First-principles data

According to r²SCAN+rVV10, InGaS3 (indium gallium sulfide) (Cmc2_1, #36) has a crystal density of 4.18 g/cc, a decomposition energy ΔEd (compound minus competing phases) of -9 meV per atom and an E_coh per atom of 3.78 eV atom⁻¹. According to r²SCAN with the coupling to phonons, Rh2BiAs (rhodium bismuth arsenide) (Pmn2_1, #31) has a Sommerfeld constant γ from r2SCAN of 6.44 mJ/(mol K²).